| Formula | Symmetry | Case | Functional | Remark | Result |
|---|---|---|---|---|---|
| Au2Ga2Se3Te | R3m | - | rev-vdW-DF2 | - | density of states within about 0.2 eV of the Fermi level 0.378 states/eV per atom |
| TiNiGe | No. 129 | - | DFT-HSE06 | - | density of states within about 0.2 eV of the Fermi level 0.268 states/eV per atom |
| Hf4AuC2S | P-6m2 | - | DFT-PBEsol | - | density of states within about 0.2 eV of the Fermi level 0.514 states/eV per atom |
| BaIr₂As₂ | No. 139 | - | DFT-HSE06 | - | density of states within about 0.2 eV of the Fermi level 0.443 states/eV per atom |
| Ti3Si | Pmmn | - | HISS | - | density of states within about 0.2 eV of the Fermi level 0.462 states/eV per atom |
| Lu₃FeSb | No. 123 | fixed La₃FeSb cell | DFT (LDA) | - | density of states within about 0.2 eV of the Fermi level 1.059 states/eV per atom |
| SrZn₂GaSi | No. 107 | uniaxially strained by +2.4% along [100], zero transverse strain | MS0 | - | density of states within about 0.2 eV of the Fermi level 0.248 states/eV per atom; energy relative to the unstrained cell 2.768 meV/atom; uniaxial stress, positive in tension 2.447 GPa |
| TaWZr₂C₄ | No. 25 | - | DFT-r2SCAN | - | density of states within about 0.2 eV of the Fermi level 0.606 states/eV per atom |
| MnCo₂Sn₃ | No. 65 | under biaxial strain of +2% in the (100) plane | DFT-PBEsol | - | density of states within about 0.2 eV of the Fermi level 0.627 states/eV per atom; spin polarisation near the Fermi level -26.19 %; largest spin moment on one atom 2.600 μB; energy relative to the unstrained cell 10.04 meV/atom; mean in-plane stress, positive in tension 4.777 GPa |
| MgRh₂NiC | No. 123 | - | vdW-DF-cx | - | density of states within about 0.2 eV of the Fermi level 0.273 states/eV per atom |
| SrTaN₂ | No. 166 | fixed CaTaN₂ cell | WC | - | density of states within about 0.2 eV of the Fermi level 0.319 states/eV per atom; mean Fermi velocity 6.075 10⁵ m/s |
| Ba₂RuZnO₆ | No. 225 | -2% strain applied along the [111] axis | PBEsol+SOC | not the ground state | density of states within about 0.2 eV of the Fermi level 0.524 states/eV per atom; largest spin moment on one atom 1.173 μB; largest orbital moment on one atom, in size 0.054 μB |
| MgSc3N | Pm-3m | - | DFT (LDA) | - | density of states within about 0.2 eV of the Fermi level 1.200 states/eV per atom |
| PtNiSi | No. 216 | - | DFT-PBEsol | - | density of states within about 0.2 eV of the Fermi level 0.515 states/eV per atom; mean Fermi velocity 5.594 10⁵ m/s; shear modulus (Hill average) 46.61 GPa; Young's modulus (Hill average) 130.2 GPa; elastic constant C11 251.5 GPa; elastic constant C12 190.5 GPa |
| WNbCSn | P-3m1 | - | DFT-HSE06 | - | density of states within about 0.2 eV of the Fermi level 0.440 states/eV per atom |
| W₂PtIr | No. 38 | - | DFT-r2SCAN | - | density of states within about 0.2 eV of the Fermi level 0.688 states/eV per atom |
| eta-Ti3N2 | R-3m | at 10 GPa | DFT-HSE06 | - | density of states within about 0.2 eV of the Fermi level 0.244 states/eV per atom |
| rock salt TiC | - | +1% strain applied along the [110] axis | DFT-r2SCAN | - | density of states within about 0.2 eV of the Fermi level 0.129 states/eV per atom; energy relative to the unstrained cell 1.339 meV/atom; uniaxial stress, positive in tension 4.373 GPa |
| Ru₃Zn | No. 187 | - | DFT-HSE06 | - | density of states within about 0.2 eV of the Fermi level 0.400 states/eV per atom; mean Fermi velocity 6.995 10⁵ m/s |
| NiRh₄Al₅ | No. 83 | - | DFT-HSE06 | - | density of states within about 0.2 eV of the Fermi level 0.238 states/eV per atom |
| TiMo5Sb2 | P-4m2 | on the lattice of TiV5Sb2 | DFT-r2SCAN | - | density of states within about 0.2 eV of the Fermi level 0.480 states/eV per atom |
| Rb₂NbF₄ | No. 139 | - | r2SCAN-L | - | density of states within about 0.2 eV of the Fermi level 0.804 states/eV per atom |
| NbW3 | P42/mmc | - | DFT-r2SCAN | - | density of states within about 0.2 eV of the Fermi level 0.635 states/eV per atom |
| Ti4Fe | I4/m | +0.8% biaxial strain in the (001) plane | DFT-r2SCAN | - | density of states within about 0.2 eV of the Fermi level 1.208 states/eV per atom; energy relative to the unstrained cell 1.547 meV/atom; mean in-plane stress, positive in tension 2.033 GPa |